{"formula": "diffusion of chromium in bulk copper", "xc": "DFT-r2SCAN", "remark": "this method missed its lab check", "energy barrier for migration of the pair formed by Cr on a Cu site and a Cu vacancy [eV]": 0.75}